1. ordered Mg₀.₇₅Cd₀.₂₅Se in P-43m, #215: r²SCAN+rVV10 and r²SCAN C11 63.6 GPa, C12 45.5 GPa, C44 24.3 GPa